crystal & space group & functional & remark & ΔH_mix relative to EuF₂ (Fm3̄m) and EuCl₂ (Fm3̄m) [meV atom⁻¹] \\
\hline
Eu₂Cl₃F & No. 224 & SevenNet-l3i5 (machine-learned potential) & doubtful: the cell and its end members may not have kept one structure & 111.1 \\